With r2SCAN, we obtain for CaLaAuSi3 (Amm2) (remark: doubtful) a density of states within about 0.4 eV of the Fermi energy of 0.353 states/eV per atom. Calculations on monoclinic Mo$_3$Ru$_3$Al$_5$ (Cm) (-1.2% biaxial strain in the (001) plane) with PBEsol yield a density of states within about 0.4 eV of the Fermi energy of 0.713 states/eV per atom, a ΔE vs. the undeformed cell of 3.308 meV atom⁻¹ and a mean in-plane normal stress in the tension-positive convention of -3.120 GPa.